Simulation summary

crystal	case	method	remark	result
H at the Mo(110)/Ru(0001) coincidence interface	one solute atom per 1.05 nm², with Ru strained 3% and 0.9% to fit a 15:16 surface-cell match at 24.7° rotation	r²SCAN	not checked against measurements; an idealized interface, with no sites tried inside the Ru	free-surface segregation energy from an interstitial site in bulk Mo (negative if bound) (solute on the Ru fracture surface) -1.28 eV
O at the Σ19 (116) symmetric tilt grain boundary about [1-10] in bcc Mo	solute concentration at the boundary of 1 atom/0.61 nm²	r²SCAN	not checked against measurements	solute energy at the most stable free-surface site on either side of the fracture, relative to interstitial solution in bulk Mo (negative = segregates) -4.25 eV
N at the coincidence interface of Mo(110) with N-terminated TiN(111)	one solute atom per 0.98 nm², matched at 14:13 surface cells, rotated by 0.8°, TiN strained by 0.2% and -2.7%	r²SCAN	not checked against measurements; an idealized interface, with no sites tried inside the TiN; the fracture surfaces are metastable	surface segregation energy of an interstitial solute from bulk Mo onto the TiN fracture surface (< 0 when bound) -0.14 eV